crystal  space group  case  functional  remark  result
near-interface Si vacancy in SiO2/Si0.75Ge0.25(110) with the Si0.75Ge0.25 strained to match Si  -  0.8 Å into the Si0.75Ge0.25 from interface 2, at a site bonded to 1 O + 3 Si  r2SCAN  one site in one model; shallow levels aren't counted; includes a wider rearrangement of the stack  charge state stable throughout the band gap of Si0.75Ge0.25 0.00 e
Si(100)-(2×1) surface with one NH2 and one H per dimer (all NH2 on the same side of the dimer row)  -  etch step (*Si)2(*SiH)Si(NH2) + HCl(g) → (*Si)2(*SiH)SiCl + NH3(g) (HCl replacing NH2), 1.18 nm² cell  rev-vdW-DF2//r2SCAN+rVV10  r2SCAN+rVV10 missed its lab check on barriers; a higher saddle may lie on the way; the saddle covers only a later part of the step  barrier height relative to the separated reactants -0.50 eV
initially bare 4H-SiC(11-20), after adsorbing 1.9 F per nm²  -  1.07 nm² cell  HSE06//r2SCAN+rVV10  r2SCAN+rVV10 missed its lab check on level shifts  energy of the highest occupied electronic state in the slab's upper half, with the vacuum level at zero -6.26 eV; local LUMO energy in the slab's upper half (vacuum level as zero) -4.88 eV
tantalum(III) nitride  P-6m2, no. 187  Ta-site Mn  r2SCAN  -  Mn Bader charge 0.92 e; local magnetic moment on Mn 3.25 Bohr magnetons; Ω_rel -2.2 Å3; shortest Mn-N interatomic distance 2.28 Å; shortest Mn-Ta interatomic distance 2.83 Å
amorphous HfO2 with 6.7 OH per 100 Å², then with 3.3 OH per 100 Å² replaced by F  -  recoil ejection of HfF2 from the surface, kick along the outward normal to the group HfF2 as a whole with ligands that it shared with its neighbours, which has 4 Hf-O and 1 F-Hf bonds to the surface and whose Hf lies 1.91 Å below the highest atom, 1.19 nm² cell at 0 K  r2SCAN  a learned potential made the glass  mean Hf–O anchoring bond length, pre-kick 2.10 Å; interatomic distance in the F–Hf bond to the surface before momentum transfer 2.09 Å; mean Hf–F bond distance within the group prior to the kick 2.01 Å; total Bader charge of the group before recoil 1.22 e; Bader charge on the kicked Hf atom before the kick 2.69 e; mean partial charge from Bader analysis on the hafnium attached to it before momentum transfer 2.67 e
am-Ga2O3  -  Ga atom (bonded to 5 O; 3.56 Å from the defect) at an O vacancy holding one H (charge -1; as H on metal; the missing O was bonded to 3 Ga; nearest metals Ga at 1.6 Å, Ga at 1.9 Å, Ga at 2.1 Å, Ga at 3.2 Å and Ga at 3.4 Å)  LAK on r2SCAN geometries  such values missed their lab check; a learned potential made the glass; metals trap two of the electrons  C_Q (e²qQ/h) of ⁷¹Ga 9.5 MHz
V_O + F near the interface of o-Hf0.5Zr0.5O2(100) on amorphous SiO2  -  5.7 Å into the amorphous SiO2 from interface 1  r2SCAN  one site in one model; not checked against measurements  binding energy E_b referenced to an isolated F atom, positive for a bound state, with the defect charge unchanged at 0 4.90 eV; binding energy (positive if bound) relative to a free F atom (Fermi level at the CBM of orthorhombic Hf0.5Zr0.5O2) 4.90 eV
aqueous cleavage of the Si-O bond of Si(OH)3-OH by water (helped by F⁻)  -  3 further explicit waters, etchant at 1 mol/L, associative path  DLPNO-CCSD(T)/CBS//B3LYP-D4 plus ωB97M-V/SMD solvation  this method missed its lab check  Gibbs free energy change from the separated reactants to the product complex at 25 °C 10.6 kJ mol⁻¹
beta-trisilicon tetranitride  P63/m, no. 176  pair made of H at an interstitial site and Si-site Ti, net spin 1 μB at charge 0 and 0 μB at charge -1, in a metastable form at charge -1  HISS  a lower electronic state was found; such barriers missed their lab check, and real ones can be far lower  height of the crossing point above the initial-state minimum in the configuration coordinate diagram, electron capture at q = 0 0.02 eV; electron capture barrier from Marcus theory (initial charge state 0) 0.00 eV
cubic yttrium(III) oxide  Ia-3, no. 206  Y-site Ni, charge -2, spin 1/2, on the Y site with 6 O at a mean 2.28 Å, about C1 symmetry, nucleus: Y with 6 O at 2.22 to 2.33 Å, 3.24 Å from the atom with the most spin  DD-PBE0 on HSE06 geometries  -  N↑ − N↓ in the atom's Voronoi cell -0.012 electrons
Cu(CF3C(O)CC(CF3)O)(hfac) adsorbed on Al/Cu-terminated θ-CuAl2(101)  -  hfac: hexafluoroacetylacetonate  RPBE//rev-vdW-DF2  the same calculation in rev-vdW-DF2 missed its lab check; the surface itself rearranges  E_f [Cu(s)/H2O(g)/CH4(g)/HF(g)/H2(g) references] 22.73 eV
Cl on O's site in amorphous In-Zn oxide (In:Zn = 1:3)  -  mean over sites  r2SCAN + transition-state theory  a learned potential made the glass; not checked against measurements; a lower hop is often missed; one hop doesn't show how mobile it is  log10 of the lowest-barrier hop rate per second, charge +1, Cl moving to another site, at 100 °C -13.1; log10 of the lowest-barrier hop rate per second, charge +1, Cl moving to another site, at 250 °C -5.6; log10 of the lowest-barrier hop rate per second, charge +1, Cl moving to another site, at 400 °C -1.5
orthorhombic Pmc2₁ MgZnO2 with Mo at 2.6×10²¹ cm⁻³ on 12.5% of Mg sites  -  ordered alloy, periodic array of neutral dopants, at the undoped r2SCAN lattice, site symmetry 1, no spin-orbit coupling  TASK on r2SCAN geometries  not checked against measurements; the host is distorted throughout the cell; another form is close in energy, and other methods may prefer it; the conduction band edge is ill-defined  energy shift upon doping of the lowest majority-spin level of the split conduction band minimum -1.973 eV; majority-spin spectral weight of the lowest CBM sublevel 23 %; shift ΔE of the second-lowest CBM-derived majority-spin level upon doping 0.295 eV; spectral weight of level 2 (second-lowest in energy) of the split conduction band edge, majority spin 28 %; shift on doping of the third-lowest level of the split conduction band edge (majority spin) 0.723 eV; majority-spin spectral weight of the third-lowest level of the split bottom of the conduction band 27 %
Mo((CH3)3CN)2Cl2 adsorbed on Mo(110) precovered with 2.3 (CH3)3CN per nm²  -  1.75 nm² cell  optB88-vdW//rev-vdW-DF2  the same calculation in rev-vdW-DF2 missed its lab check on clean surfaces; it may split as it lands; an adsorbed state may be short-lived  adsorption energy difference from the bare surface (positive if weaker) 1.98 eV
Si0.5Ge0.5(100)-(2 × 1) with singly H-capped dimer atoms and 3.3 × 10¹⁴ cm⁻² of added O  -  recoil ejection of SiO2 from the surface, kick along the outward normal to the group SiO2 as a whole with ligands that it shared with its neighbours, which has 1 Si-Ge, 1 Si-O and 2 O-Si bonds to the surface and whose Si lies 2.69 Å below the highest atom, 1.22 nm² cell at 0 K, one trajectory after a recoil of 16.15 eV, the departing fragment being the kicked atoms with any ligands that hung on them, less any that have broken away  r2SCAN molecular dynamics  -  kinetic energy of the departing fragment along the surface normal at t = 7.64 fs 13.16 eV; kinetic energy of the departing fragment along the surface normal at t = 16.3 fs 9.35 eV; kinetic energy of the departing fragment along the surface normal at t = 25.28 fs 6.97 eV; kinetic energy of the departing fragment along the surface normal at t = 37.28 fs 4.84 eV; kinetic energy of the departing fragment along the surface normal at t = 50.78 fs 3.72 eV; kinetic energy of the departing fragment along the surface normal at t = 65.63 fs 3.06 eV
In-Ga-Zn oxide (amorphous, 10:1:1 metal atomic ratio)  -  O atom (bonded to 4 In; 2.82 Å from the defect) at an O vacancy (charge +2; the missing O was bonded to 4 In; nearest metals In at 2.3 Å, In at 2.5 Å, In at 2.5 Å, In at 3.1 Å and In at 3.6 Å)  r2SCAN  such values missed their lab check; a learned potential made the glass  NQCC C_Q for ¹⁷O 3.38 MHz; asymmetry parameter of the nuclear quadrupole interaction 0.49
α-cristobalite SiO2(101) slab with 4.9 single Si–OH groups per square nanometer of surface  -  reaction O-Al(NMe2)2* + NH3 → O-Al(NH2)(NMe2)* + HNMe2 (co-reactant's ligand exchange; following O-H* + Al(NMe2)3 → O-Al(NMe2)2* + HNMe2; the grafted Al is bonded to one O and one OH of the surface), 1.63 nm² cell  HSE06-D3(BJ)//r2SCAN+rVV10 with a ωB97M-V cluster correction  not checked against measurements; includes a rearrangement of the surface  adsorption energy E_ads of the reactant (negative = exothermic) -0.93 eV
gas-phase ion-pair formation e⁻ + P(NEtMe)2(OH) → P(NEtMe)2⁺ + OH⁻ + e⁻  -  -  PBE0-D3(BJ)//ωB97X-D3(BJ)  not checked against measurements  thermodynamic threshold (T = 0 K) 7.81 eV
intermediate of the gas-phase ligand exchange Rh(acac)(cod) + BCl3 → Rh(cod)Cl + BCl2OC(CH3)(CHC(CH3)(O))  -  singlet, with both the old and the new bonds; acac: acetylacetonate, cod: 1,5-cyclooctadiene  PW6B95-D3(BJ)//ωB97X-D3(BJ)  not checked against measurements  ΔH(298 K) relative to separated reactants -56.8 kJ mol⁻¹
aqueous H2F3⁻ cleavage of the Si-O bond of Si(OH)2-O in a Si(OH)2O(SiH2O)4 ring cluster for SiO2  -  3 further explicit waters, etchant at 1 mol/L, associative path  ωB97M-V/SMD//B3LYP-D4  this method missed its lab check  Gibbs energy change ΔG for forming the prereaction complex from the separated reactants at 25 °C 6.3 kJ mol⁻¹; Gibbs free energy of the first transition state (Si-F bond formation and H transfer) relative to the separated reactants at 25 °C 35.8 kJ mol⁻¹; Gibbs free energy of the intermediate (adduct) relative to the separated reactants at 25 °C 20.9 kJ mol⁻¹; relative Gibbs energy of TS2 at 25 °C (Si-O cleavage and 2 H transfers, separated reactants set to zero) 36.4 kJ mol⁻¹; Gibbs free energy change from the separated reactants to the product complex at 25 °C -1.1 kJ mol⁻¹
wurtzite zinc monoxide  -  pair made of Zn-site Na and Zn-site Cu, charge 0, spin 1, about Cs symmetry, nucleus: O with 1 Cu at 1.84 Å, 2 Zn at 1.97 Å and 1 Na at 2.25 Å, 1.84 Å from the atom with the most spin  PBEsol on HSE06 geometries  -  isotropic hyperfine parameter a for ¹⁷O -12.5 MHz; axial component of the ¹⁷O hyperfine tensor, (A∥ − A_iso)/2 -14.7 MHz; N↑ − N↓ in the atom's Voronoi cell 0.254 electrons
Si–O bond cleavage by H3PO4 in the low-k organosilicate cluster model Si(CH3)F2-OSiH3 in aqueous solution  -  3 further explicit waters, etchant at 1 mol/L, associative path  r2SCAN-D4/SMD//B3LYP-D4  this method missed its lab check; in ωB97M-V/SMD it lies below a neighboring minimum, so is no barrier from that side  ΔG‡ for Si-O bond cleavage via TS3 measured from the separated reactants at 25 °C 57.7 kJ mol⁻¹
otherwise clean GaAs(111)A with the 2×2 reconstruction  -  reaction PH3(g) + Cl* → PH2* + HCl(g) (exchange with a surface group; the molecule's H atom bonds to the surface group's Cl atom, and the rest of the molecule stays on the surface) at a surface Ga atom, a neighbouring As bears H, 1.66 nm² cell  r2SCAN+rVV10  not checked against measurements  E_ads before reaction (negative = bound) -0.73 eV; E(separated products) − E(separated reactants) 1.20 eV; reaction energy from separated reactants to adsorbed products, before desorption 0.77 eV; E_des of the gaseous product 0.43 eV
bare anatase TiO2(101)  -  surface Ti atom (bonded to 3 O, and to N of the adsorbate; 0.9 Å above the adsorbate-free surface's top heavy atom) beside the adsorbed product of the step Hf(NMe2)3* → Hf(NMe2)2* + NMe2* (earlier: Hf(NMe2)4 dissociates at its bond to NMe2), coverage 0.86 per nm²  HSE06 ΔSCF on r2SCAN+rVV10 geometries  its lab check passed, but had no case like this; the product may have lower forms; less sure, as electrons probably drifted into a level that the hole pulls down; less sure for a transition metal in a compound  Ti 2p3/2 binding energy shift relative to the substrate peak -1.32 eV